Calculated properties

compound, symmetry, functional, result
MnNiSeTe, "P3m1, no. 156", AM05, calculated band gap 0.00 eV
lanthanum digermanide, "P6/mmm, no. 191", PBE, density of states within about 0.4 eV of the Fermi energy 0.613 states/eV per atom